First-principles data

formula; symmetry; case; theory; result
tetragonal KNbO3; -; C substituting for O (next to 1 Nb), substituted fraction x = 1/18; Hartree-Fock; "total magnetization of the cell 2 μ_B; largest local spin magnetic moment μ_spin 1.367 μ_B"
CaZn2GaAl; No. 44; (100) surface plane, 8.1 Å thick film; r2SCAN; calculated band-gap energy 0.00 eV
La13Zn2; No. 2; neutral Zn vacancy, 30-atom supercell; PBEsol; N(E) within ~0.4 eV of EF 1.429 states/eV per atom
V3Fe2; No. 123; (110) surface plane, 8.1 Å thick film; SevenNet-0 (machine-learned potential); surface energy σ 2.06 J/m²